Calculated properties

H-covered 2×2 InN(0001) with adsorbed N adatoms, reaction AlCl3(g) + H* → AlCl2* + HCl(g) (exchange with a surface group; the molecule's Cl atom bonds to the surface group's H atom, and the rest of the molecule stays on the surface) at a surface N adatom, lateral cell area of 1.30 nm² | r2SCAN+rVV10 | ZPE(adsorbed state before reaction) − ZPE(separated reactants): 0.02 eV | ΔE_ZPE of the overall reaction, from separated reactants to separated products: -0.12 eV
Au substituting for Ru in amorphous Ru50Ti50, site-averaged | r2SCAN (remark: this method missed its lab check; a learned potential made the glass; some hops end in hardly any well; some hops differ from the host atom's; sites were chosen for an easy hop of the host's atom) | activation energy of the vacancy hop relative to that of Ru itself (difference in barriers minus vacancy binding): -0.46 eV
gallium-doped cubic ZnS (space group F-43m), 1.56% Zn-site substitution, 4.0×10²⁰ cm⁻³, neutral dopants in a periodic supercell, undoped r2SCAN lattice parameters, without SOC | LAK on r2SCAN geometries (remark: not checked against measurements) | computed mean energy of the majority-spin Ga s level in the gap above the valence band edge: 2.70 eV | computed bottom of the Ga s in-gap level in the majority-spin channel, referenced to the valence band maximum: 2.55 eV | computed highest energy of the majority-spin Ga s-like gap state above the top of the valence band: 2.74 eV | electron filling of the spin-majority Ga s-derived gap level: 100 % | share on Ga of the majority-spin Ga s level in the gap: 40 %
one Zr atom on free-standing monolayer 1T-HfSe2 with one Se vacancy in the upper face, at the transition state for passing through | r2SCAN+rVV10 | atom height above the monolayer mid-plane: 0.04 Å | Bader charge of Zr: 1.48 e | distance of closest approach between Zr and Se atoms: 2.51 Å | distance of closest approach between Zr and Hf atoms: 3.03 Å | sheet deformation energy: 4.01 eV
monoclinic zirconium dioxide (P2_1/c), Nb at the Zr position next to Ge at the Zr position, charge 0, spin 1/2, about C1 symmetry, nucleus: Zr with 7 O at 2.05 to 2.28 Å, 3.65 Å from the atom with the most spin | r2SCAN on HSE06 geometries (remark: hardly checked against measurements for such a metal; this charge is never the stable one; the isotropic part lacks core polarization; in a test radical the isotropic part was over 25% off the all-electron value) | ⁹¹Zr dipolar hyperfine term T (A∥ = a_iso + 2T): -1.40 MHz
a bilayer of GaSe-type GaInS2 (S-Ga-In-S from the bottom) on SnS2 sliding from AbC AccA to AbC BaaB stacking, sites lettered from the bottom, anions in capitals, strained to a common lattice | optB86b-vdW (remark: not checked against measurements) | in-plane lattice parameter a: 3.696 Å | shift in the vacuum electrostatic potential step, Δ(V_above − V_below): -63.0 mV | switchable out-of-plane polarization P_2D (half the absolute change in dipole per area): 0.279 pC/m | peak shear stress between the layers when sliding away from AbC AccA stacking: 334 MPa
amorphous InGaZnO_x (In/Ga/Zn molar ratio 1/3/6), O atom (bonded to 1 Ga and 3 Zn; 3.49 Å from the defect) at interstitial H (charge -1; as a hydroxyl; nearest metals Ga at 2.5 Å, Zn at 2.5 Å, In at 3.0 Å, In at 3.0 Å and Ga at 3.0 Å) | r2SCAN (remark: such values missed their lab check; a learned potential made the glass; it may ionize in a larger cell; metals trap two of the electrons, and in HSE06 such forms are almost never as stable as charge +1) | ¹⁷O quadrupole coupling constant (C_Q): -2.57 MHz | asymmetry parameter of the nuclear quadrupole interaction: 0.38
monoclinic HfO2(001) film on an amorphous SiO2 substrate, O atom (bonded to 4 Hf at 2.07 to 2.35 Å; 2.6 Å from the defect's centre; 2.4 Å into the monoclinic HfO2 from the interface) at an O vacancy (charge +2; 3.5 Å into the monoclinic HfO2 from the interface) in a stack | HSE06 ΔSCF (remark: atoms' shifts narrowly missed their lab check; one small model of the interface; atoms move off their sites; the defect has rebonded away from its first site) | O 1s binding energy shift with respect to the average peak position within the monoclinic HfO2 without the defect: 1.25 eV